DFT results

[VO(C2H4NO2)(H2O)3]⁺ cation in water, distorted octahedral, doublet, ligand bound by 1 amine N and 1 carboxyl O; ligand, in any protonation state: glycinate by B3LYP-D4/C-PCM with no outer waters => V–O coordination distance for the bound carboxyl group 1.951 Å, distance from the V center to the coordinated amine nitrogen 2.104 Å, bond distance between vanadium and the oxo oxygen 1.585 Å, distance from V to the nearest coordinated water oxygen 2.083 Å, V–H2O bond length (max) 2.299 Å